First-principles data

Compound	System	Theory	Remark	Result
rutile-type TiO2 with 1 substitutional Ca on the Ti sublattice and 1 vacancy on the O sublattice per 8-formula-unit cell	single-domain Cm phase, lowest-energy configuration sampled, clamped at its stress-free lattice, 0 K, parent rutile axes ordered a ≤ b	LDA	the same calculation in r2SCAN+rVV10 missed its lab check; undoped rutile TiO2 comes out much too soft	permittivity between fields of ±1 MV/cm (along c) 34.3; polarization induced by 1 MV/cm (along c, in the stiffer sense) 2.94 μC/cm²; energy density stored at 1 MV/cm (along c, in the stiffer sense) 1.47 J/cm³; polarization induced by 1 MV/cm (along c, in the softer sense) 2.95 μC/cm²; energy density stored at 1 MV/cm (along c, in the softer sense) 1.48 J/cm³
a (110) superlattice of rutile TiO2 and ZrO2	1 and 1 cation planes in turn, stress-free, space group Pc, the ideal rutile cell's axes a ≤ b, single domain at 0 K and fixed strain	PBEsol	the same calculation in r2SCAN+rVV10 missed its lab check; the cell is polar, so this may be a frozen ferroelectric's response; undoped rutile TiO2 comes out much too soft	permittivity between fields of ±1 MV/cm (normal to the layers) 53.7; polarization induced by 1 MV/cm (normal to the layers) 4.66 μC/cm²; energy density stored at 1 MV/cm (normal to the layers) 2.32 J/cm³